Computed values

rev-vdW-DF2 predicts that subsurface interstitial F under the Mo(110) surface (the most weakly bound atom of an adsorbed layer of 10.7 F atoms/nm² (6 per cell), with the others left on the surface, most stable site 2.15 to 4.3 Å deep) has a height of the fluorine atom over the uppermost atoms of the pristine surface of -3.07 Å, a shortest F–Mo distance of 2.05 Å, a r(F···F) to the closest other F in the layer of 5.40 Å and a Bader charge of the fluorine atom of -0.81 e.